W$_2$B (tungsten hemiboride) in #140; vdW-DF-cx; density of states within about 0.4 eV of the Fermi energy: 0.540 states/eV per atom
In2GaAlS6 in R3; PET-OMat-S+D3(BJ) (machine-learned potential); K$_0$: 81 GPa